Calculated properties

Compound & Symmetry & Case & observed & Theory & Remark & Result \\
\hline
Sn3ZnRh4Sr2 & No. 115 & - & - & HSE06 & - & average DOS within approximately ±0.4 eV of the Fermi level 0.363 states/eV per atom; Hill shear modulus 31.63 GPa; aggregate Young's modulus Y (VRH) 85.87 GPa; elastic stiffness constant C11 143.6 GPa; elastic stiffness constant C12 61.84 GPa; elastic stiffness constant C13 90.03 GPa \\
Ag14PdPt & No. 38 & Pt_Ag^{×} center (site 5 of 7), 32-atom supercell & - & PBEsol & - & average DOS within approximately ±0.4 eV of the Fermi level 0.351 states/eV per atom \\
Ru9Ir5 & P3m1 & Co substituting for Ru (site 4 of 9), 11.1% Co & - & r²SCAN & - & average DOS within approximately ±0.4 eV of the Fermi level 0.877 states/eV per atom; spin polarization near EF -2.70 %; maximum spin magnetic moment on a single atom 1.964 Bohr magnetons \\
K2CuAgHf2S6 & Amm2 & - & - & HSE06 & - & volume 22 A^3/atom \\
chalcostibite CuSbS2 & - & Pt_Cu center, 1/8 substitution & undoped CuSbS2 (Pnma): band gap 1.5 eV & PBEsol & - & calculated largest Eg near the Fermi energy 0.267 eV; calculated HOMO-LUMO energy gap ΔEHL 0.000 eV \\
MgTe & No. 160 & Se_Te center (site 1 of 3), 1/21 substitution & - & PET-OMat-S+D3(BJ) (machine-learned potential) & - & substitutional energy -0.8 eV \\
Cd4Zn4Se7Te & P3m1 & neutral Se vacancy (site 5 of 7), 48-atom cell & - & r²SCAN & - & cell spin magnetic moment 0.000 Bohr magnetons; maximum spin magnetic moment on a single atom 0.000 Bohr magnetons \\
Ta3Mo & Pmma & (100) surface, 11.5 Å film & - & r²SCAN & - & mean nearest-neighbour distance 2.752 angstrom; slab thickness d between the centres of the outermost atoms 9.225 angstrom; closest atom–atom distance 2.715 angstrom \\
TaMo6 & R-3 & Pb substituting for Ta, 1 in 5 & - & SevenNet-l3i5 (machine-learned potential) & - & substitutional energy 2.5 eV \\
SnHf3O8 & No. 215 & - & - & WC & - & calculated energy gap 4.0 eV \\
RhIr5 & No. 38 & (110) facet, 6.9-Å-thick slab & - & GAM & - & work function φ 5.0 eV \\
CuY3 & No. 123 & (110) facet, 12.2-Å-thick slab & - & r2SCAN+SOC & doubtful: it includes the strain energy of another functional's geometry & γ_surf 1.0 J m⁻² \\
Co8NbMg3 & No. 156 & Nb_Co^{×} center (site 4 of 4), 36-atom simulation cell, with respect to the elemental phases & - & PBEsol & - & defect formation enthalpy ΔHf 0.9 eV \\
Co3Fe4Mn & No. 166 & V_Co^{×} center, 32-atom simulation cell, with respect to the elemental phases & - & AM05 & doubtful: it includes the strain energy of another functional's geometry & defect formation enthalpy ΔHf 2.5 eV \\
AlAu2Ti & - & (110)-oriented slab, ca. 9 Å thick, outermost aluminum exchanged for indium & - & r²SCAN & - & average DOS within approximately ±0.2 eV of the Fermi level 0.532 states/eV per atom; spin polarization near EF 29.10 %; maximum spin magnetic moment on a single atom 0.863 Bohr magnetons \\
Y3CBi & No. 127 & (100) facet, 6.9-Å-thick slab & - & LDA & - & average DOS within approximately ±0.2 eV of the Fermi level 0.884 states/eV per atom \\